DFT results

| Compound | Symmetry | Case | Functional | Remark | Specific surface energy [J/m^2] |
|---|---|---|---|---|---|
| Hf4C3 | R-3m | (11-20) slab, 4.9 Å film | DFT-HSE06 | doubtful: it includes the strain energy of another functional's geometry | 3.27 |